compound	case	theory	remark	(+1/0) charge transition level above the VBM of β-Ga2O3 [eV]
single O vacancy in the near-interface region of an amorphous Al2O3/(-201)-oriented β-Ga2O3 structure	3.4 Å from interface 2 in a-Al2O3, coordinated by 3 Al	TASK	one site in one model; a metastable level in HSE06; the same calculation in HSE06 missed its lab check	3.00